Calculated properties

Q: What does LDA (CP2K, unrelaxed, minimal basis) give for a Cu Σ3(111) grain boundary with a vacancy at the loose site and substitutional S at the tight site (3-fold supercell)?
A: The specific grain boundary resistance is 0.7777 fΩ m².

Q: What does LDA (CP2K, on a learned potential's structure) give for the S-substituted (11-23) grain boundary of Ru (large-volume site)?
A: The specific grain boundary resistance is 0.9055 fΩ m².